When a (1 1 0) slab of Ca₃MgIn₄ intermetallic in P4/mmm, No. 123 (7.9 Å thick layer) is calculated with r²SCAN (remark: doubtful: the cell's symmetry or starting geometry may have kept it from a lower structure), the surface formation energy is 0.6 J/m2.

When a (1 0 0) slab of Cu₈Al₃ intermetallic in C2/m, No. 12 (8.0 Å thick layer) is calculated with r²SCAN, the surface formation energy is 1.9 J/m2.

When a (11-20) slab of scandium hafnium nitride ScHfN₂ in R-3m, No. 166 (4.8 Å thick layer) is calculated with PET-OMat-S (machine-learned potential), the surface formation energy is 2.9 J/m2.

When a (0 0 1) slab of hafnium zirconium copper silicide HfZrCuSi₄ in Cmcm, No. 63 (7.3 Å thick layer) is calculated with r²SCAN, the surface formation energy is 1.8 J/m2.

When the (110) surface of Mg3ZrAu2 in Pmc21 (4.0 Å film) is calculated with HISS (remark: doubtful: it includes the strain energy of another functional's geometry), the surface formation energy is 1.2 J/m2.

We ran HSEsol on a (11-20) slab of Ca₄Mg₃ intermetallic in R-3, No. 148 (14.9 Å thick layer) (remark: doubtful: it includes the strain energy of another functional's geometry) and found that its surface formation energy is 0.6 J/m2.

We ran HSE12s on the (100) surface of SrZn2AlSi in I4mm (6.4 Å film) (remark: doubtful: it includes the strain energy of another functional's geometry) and found that its surface formation energy is 1.0 J/m2.

When BSi₂As(1 1 0) in I-42d, No. 122 (7.2 Å thick layer) is calculated with r²SCAN, the surface formation energy is 1.7 J/m2.

When a (1 0 1) slab of Ag₂Cu₅ intermetallic in I4/mmm, No. 139 (8.2 Å thick layer) is calculated with LDA (remark: doubtful: it includes the strain energy of another functional's geometry), the surface formation energy is 1.7 J/m2.

We ran HSE12s on a (11-20) slab of Sc₄Au₂CuGa intermetallic in R-3m, No. 166 (9.4 Å thick layer) (remark: doubtful: it includes the strain energy of another functional's geometry) and found that its surface formation energy is 1.3 J/m2.

When a (0 0 1) slab of calcium indium nitride Ca₃InN₃ in Cmcm, No. 63 (10.0 Å thick layer) is calculated with HSE06, the surface formation energy is 0.6 J/m2.

When a (1 1 0) slab of plattnerite (PbO₂) (7.1 Å thick layer) is calculated with HSE06 (remark: doubtful: it includes the strain energy of another functional's geometry), the surface formation energy is 0.7 J/m2.

We ran HSE06 on PdPS(0 0 1) in P2₁3, No. 198 (14.5 Å thick layer) (remark: doubtful: it includes the strain energy of another functional's geometry) and found that its surface formation energy is 0.3 J/m2.

We ran BEEF-vdW on the (110) surface of TaRu2In in Fm-3m (4.5 Å film) and found that its surface formation energy is 1.9 J/m2.

When K₂TeBr₄I₂(0 0 1) in C2/m, No. 12 (19.3 Å thick layer) is calculated with vdW-DF-cx (remark: doubtful: it includes the strain energy of another functional's geometry), the surface formation energy is 0.1 J/m2.

We ran r²SCAN on a (1 1 0) slab of Pt₄Pd₅Zn intermetallic in Pmmm, No. 47 (9.0 Å thick layer) and found that its surface formation energy is 1.6 J/m2.